DFT results

According to AM05, O substituting for F (next to 1 Fe and 2 Mg) in MgFeF4 (C2/c) (1 in 16) (remark: doubtful: it includes the strain energy of another functional's geometry) has a substitution energy E_sub of 0.86 eV.